Simulation summary

Task: estimate the GGA-PBEsol result for a (010)-oriented slab of Ni2 Pt1 (around 11 angstroms thick, outermost nickel swapped out for palladium).
Answer: calculated energy gap 0.0 eV